Computed values

Q: What does PET-MAD-S 1.6 (machine-learned potential) give for AgNaCl2 [R-3m]?
A: The isotropic shear modulus μ (Hill approximation) is 11.46 GPa, the Young's modulus (Voigt–Reuss–Hill average) is 31.08 GPa, the elastic stiffness c11 is 50.85 GPa, the elastic stiffness c12 is 27.22 GPa, the elastic stiffness c13 is 29.93 GPa and the elastic stiffness c33 is 48.96 GPa.

Q: What does PET-OMat-S (machine-learned potential) give for RbCs3BrICl2 [P4/mmm]?
A: The isotropic shear modulus μ (Hill approximation) is 5.27 GPa, the Young's modulus (Voigt–Reuss–Hill average) is 13.43 GPa, the elastic stiffness c11 is 22.68 GPa, the elastic stiffness c12 is 3.17 GPa, the elastic stiffness c13 is 3.49 GPa and the elastic stiffness c33 is 24.13 GPa.

Q: What does MACE-MPA-0 (machine-learned potential) give for ordered Mg0.2Zn0.8S [I-4m2]?
A: The isotropic shear modulus μ (Hill approximation) is 27.58 GPa, the Young's modulus (Voigt–Reuss–Hill average) is 72.86 GPa, the elastic stiffness c11 is 116.1 GPa, the elastic stiffness c12 is 28.96 GPa, the elastic stiffness c13 is 57.35 GPa and the elastic stiffness c33 is 90.61 GPa.

Q: What does PBEsol give for zinc-blende ScN?
A: The isotropic shear modulus μ (Hill approximation) is 44.24 GPa, the Young's modulus (Voigt–Reuss–Hill average) is 120.8 GPa, the elastic stiffness c11 is 178.6 GPa, the elastic stiffness c12 is 134.6 GPa and the elastic stiffness c44 is 70.30 GPa.

Task: estimate the rev-vdW-DF2 result for ordered Mo0.25W0.75Te2 [Imm2].
Answer: isotropic shear modulus μ (Hill approximation) 28.62 GPa, Young's modulus (Voigt–Reuss–Hill average) 69.05 GPa and Poisson's ratio ν_H in the Hill approximation 0.206

Task: estimate the PET-OMat-S (machine-learned potential) result for W6C5 [C2/m].
Answer: isotropic shear modulus μ (Hill approximation) 173.0 GPa, Young's modulus (Voigt–Reuss–Hill average) 445.3 GPa, Poisson's ratio ν_H in the Hill approximation 0.287, speed of sound (longitudinal, polycrystalline) 6.036 km/s, transverse wave speed c_T in a polycrystalline solid 3.299 km/s and Debye temperature from elastic wave velocities 491.8 K

Q: What does rigid-ion Morse (force field) give for SrCaSn2O6 [P4/mmm]?
A: The isotropic shear modulus μ (Hill approximation) is 92.53 GPa, the Young's modulus (Voigt–Reuss–Hill average) is 232.0 GPa, the elastic stiffness c11 is 299.8 GPa, the elastic stiffness c12 is 86.68 GPa, the elastic stiffness c13 is 84.95 GPa and the elastic stiffness c33 is 300.6 GPa.

Task: estimate the MACE-MPA-0+D3(BJ) (machine-learned potential) result for ordered Mg0.2Zn0.8O [R3m].
Answer: isotropic shear modulus μ (Hill approximation) 41.49 GPa, Young's modulus (Voigt–Reuss–Hill average) 112.9 GPa, elastic stiffness c11 211.5 GPa, elastic stiffness c12 107.1 GPa, elastic stiffness c13 90.16 GPa and elastic stiffness c33 222.7 GPa

Task: estimate the PBE result for MgCo2O3 [P3m1] (remark: not the ground state).
Answer: isotropic shear modulus μ (Hill approximation) 26.88 GPa, Young's modulus (Voigt–Reuss–Hill average) 75.07 GPa, elastic stiffness c13 87.98 GPa, elastic stiffness c33 201.4 GPa, elastic stiffness c44 26.17 GPa and maximum atom-resolved spin moment 2.363 Bohr magnetons

Task: estimate the PBEsol+D3(BJ) result for HgF2 [Fm-3m].
Answer: isotropic shear modulus μ (Hill approximation) 18.64 GPa, Young's modulus (Voigt–Reuss–Hill average) 53.27 GPa, elastic stiffness c11 178.0 GPa, elastic stiffness c12 97.65 GPa and elastic stiffness c44 10.51 GPa

Q: What does r2SCAN give for K2AgInCl6 [Fm-3m]?
A: The isotropic shear modulus μ (Hill approximation) is 10.29 GPa, the Young's modulus (Voigt–Reuss–Hill average) is 27.84 GPa, the elastic stiffness c11 is 53.93 GPa, the elastic stiffness c12 is 20.41 GPa and the elastic stiffness c44 is 7.34 GPa.

Task: estimate the r2SCAN result for Th2PO2I [P4mm].
Answer: isotropic shear modulus μ (Hill approximation) 35.80 GPa, Young's modulus (Voigt–Reuss–Hill average) 85.79 GPa, elastic stiffness c11 172.6 GPa, elastic stiffness c12 14.08 GPa and elastic stiffness c13 26.97 GPa